Simulation summary

DFT (LDA) predicts that BiN2F5 in Immm (+3.6% shear strain between [010] and [100]) (remark: doubtful: it relaxed to a cell whose proportions differ from the given one's by over 8%) has a lowest ω_opt(Γ) (< 0 if imaginary) of -66.79 1/cm.